Calculated properties

1. bare copper(111), reaction [C4H9S]* + Hf(OiPr)4 → OiPr* + [C4H9S]Hf(OiPr)3 (Hf(OiPr)4 = tetraisopropoxohafnium) at a full inhibitor layer of butanethiol (bound by BuSH → C4H9S* + ½ H2; 6.1 per nm²), less one molecule per cell,, supercell area 1.48 nm², p_gas = 10 Pa: transition-state theory on r²SCAN+rVV10 (remark: not checked against measurements; a higher saddle may lie on the way; a surface atom is drawn up, over an unknown barrier; an inhibitor lifts off the surface, over an unknown barrier; from a constrained structure, not a true saddle; the true top may be higher; with estimated vibrations) log10 of the prefactor of the reaction from the adsorbed state in s⁻¹ (250 °C) 12.5, log10 of the rate constant of the reaction from the adsorbed state in s⁻¹ (250 °C) -16.8